Computed values

formula & case & theory & remark & out-of-plane electric field in the film (negative if it opposes the polarization) [MV/cm] \\
\hline
SrO-terminated SrVO$_3$(001) top electrode / P4mm PbTiO$_3$(001) / SrO-terminated SrRuO$_3$(001) bottom electrode stack in short circuit & 17 cation planes thick, ending in TiO2, cubic perovskite SrRuO3 and cubic perovskite SrVO3 strained to fit the film, abrupt single-domain model, polarized away from the top interface & LDA on r²SCAN+rVV10 geometries & not checked against measurements; carriers spilled into the film in r2SCAN+rVV10, so barriers and fields reflect a pinned band edge, not the interface & -3.2 \\
tetragonal P4mm BaTiO$_3$(001) ferroelectric capacitor with Pt(001) electrodes under short-circuit boundary conditions & 17 cation planes thick, ending in TiO2, fcc Pt strained to fit the film, abrupt single-domain model, with Hf in place of all the outermost cations at its top interface, polarized toward the top interface, reached by spontaneous reversal from the opposite polarity & LDA on r²SCAN+rVV10 geometries & not checked against measurements; a band edge may be pinned at the Fermi level & 0.2 \\
(001)-oriented polar orthorhombic HfO$_2$ (space group Pca2_1) between short-circuited (110)-oriented molybdenum electrodes & 8 cation planes thick, bcc Mo strained to fit the film, abrupt single-domain model, polarization counted from cubic fluorite, with 1/2 O removed and 1/2 N added for each outermost cation at its top interface, polarized away from the top interface & PBEsol on r²SCAN+rVV10 geometries & not checked against measurements & 1.5 \\
orthorhombic (Pca2_1) Hf$_{0.5}$Zr$_{0.5}$O$_2$(001) ferroelectric capacitor with Ti-terminated TiN(111) electrodes at zero bias & 8 cation planes thick, ordered alloy, at -1% biaxial strain, rock-salt TiN strained to fit the film, abrupt single-domain model, polarization counted from cubic fluorite & TASK on r²SCAN+rVV10 geometries & not checked against measurements & -0.1 \\
(0001)-oriented wurtzite-type ZnO between W-terminated WN(0001) electrodes at zero bias & 8 cation planes thick, NiAs-type WN strained to fit the film, single domain & r²SCAN+rVV10 & not checked against measurements; an interface reacted; carriers spilled into the film in r2SCAN+rVV10, so barriers and fields reflect a pinned band edge, not the interface & -8.1 \\
TiN(001)/P4mm-KNbO$_3$(001)/TiN(001) capacitor under short-circuit boundary conditions & 17 cation planes thick, ending in KO, rock-salt TiN strained to fit the film, started as one domain, polarity named as it started & PBEsol on r²SCAN+rVV10 geometries & not checked against measurements; the electrode is strained by up to 6.0%; the film split into two opposed domains, so its polarization and field are only means; carriers spilled into the film in r2SCAN+rVV10, so barriers and fields reflect a pinned band edge, not the interface; rough, as the potential in the film isn't linear & 0.0 \\
(001)-oriented polar orthorhombic HfO$_2$ (space group Pca2_1) between short-circuited (111)-oriented platinum electrodes & 8 cation layers, mismatch taken up by straining the fcc Pt, abrupt interfaces, no domain walls, P = 0 taken at cubic fluorite & RPBE on r²SCAN+rVV10 geometries & not checked against measurements; the electrode is strained by up to 6.2%; an electrode reconstructed & 3.1 \\
VN(001)/P4mm-PbTiO$_3$(001)/VN(001) capacitor under short-circuit boundary conditions & 16 cation planes thick, ending in TiO2 below and PbO above, rock-salt VN strained to fit the film, abrupt single-domain model, polarized away from the top interface & r²SCAN+rVV10 & not checked against measurements; the electrode is strained by up to 5.3%; sensitive to the k-mesh; carriers spilled into the film in r2SCAN+rVV10, so barriers and fields reflect a pinned band edge, not the interface & -0.2 \\
tetragonal P4mm PbZr$_{0.5}$Ti$_{0.5}$O$_3$(001) ferroelectric capacitor with Cr(001) electrodes under short-circuit boundary conditions & 16 cation planes thick, ending in (Zr,Ti)O2 below and PbO above, ordered alloy, bcc Cr strained to fit the film, abrupt single-domain model, polarized toward the top interface & r²SCAN+rVV10 & not checked against measurements; sensitive to spin & -0.5 \\
a shorted capacitor of polar (Pca21) Hf0.5Zr0.5O2 (001) between W(110) electrodes & 8 cation planes thick, ordered alloy, bcc W strained to fit the film, abrupt single-domain model, polarization counted from cubic fluorite, with 1 O added for each outermost cation at its top interface, polarized away from the top interface & PBEsol on r²SCAN+rVV10 geometries & not checked against measurements & 0.2 \\
(001)-oriented polar orthorhombic ZrO$_2$ (space group Pca2_1) between short-circuited (110)-oriented tungsten electrodes & 8 cation planes thick, bcc W strained to fit the film, abrupt single-domain model, polarization counted from cubic fluorite, with 1/2 O removed for each outermost cation at its top interface, polarized toward the top interface & RPBE on r²SCAN+rVV10 geometries & not checked against measurements & -0.9 \\
shorted capacitor of wurtzite Al0.67Sc0.33N (0001) on Pt(111) and under Hf-ended HfN(111) & 8 cation planes thick, ordered alloy with zigzag chains of the rarer cation, fcc Pt and rock-salt HfN strained to fit the film, abrupt single-domain model, polarized toward the top interface & TASK on r²SCAN+rVV10 geometries & not checked against measurements & -8.7 \\
(001)-oriented polar orthorhombic Hf$_{0.5}$Zr$_{0.5}$O$_2$ (space group Pca2_1) between short-circuited (110)-oriented molybdenum electrodes & 8 cation planes thick, ordered alloy, bcc Mo strained to fit the film, abrupt single-domain model, polarization counted from cubic fluorite, with Sr in place of all the outermost cations and 1 O removed for each outermost cation at its top interface, polarized toward the top interface & r²SCAN+rVV10 & not checked against measurements; the film became distorted at an interface & 3.5 \\
(111)-oriented polar orthorhombic Hf$_{0.5}$Zr$_{0.5}$O$_2$ (space group Pca2_1) between short-circuited (0001)-oriented ruthenium electrodes & 6 cation layers thick, ordered cation sublattice, hcp Ru matched to the film's in-plane cell, single-domain model with abrupt interfaces, polarization taken relative to cubic fluorite, Mo-substituted first electrode plane at the top interface, polarization pointing away from that interface & RPBE on r²SCAN+rVV10 geometries & not checked against measurements & 5.5 \\
a shorted capacitor of tetragonal (P4mm) PbTiO3 (001) on SrO-ended SrRuO3(001) and under Ir(001) & 17 cation planes thick, ending in TiO2, cubic perovskite SrRuO3 and fcc Ir strained to fit the film, abrupt single-domain model, polarized away from the top interface, reached by spontaneous reversal from the opposite polarity & TASK on r²SCAN+rVV10 geometries & not checked against measurements; carriers spilled into the film in r2SCAN+rVV10, so barriers and fields reflect a pinned band edge, not the interface & -3.1 \\
short-circuited metal-insulator-metal stack (metal: Mo(110), insulator: wurtzite Al$_{0.67}$Sc$_{0.33}$N(0001)) & 8 cation planes thick, ordered alloy with zigzag chains of the rarer cation, bcc Mo strained to fit the film, abrupt single-domain model, with Pt in place of the metal of the electrode's first plane at its top interface, polarized away from the top interface & LDA on r²SCAN+rVV10 geometries & not checked against measurements; an electrode reconstructed & -2.9 \\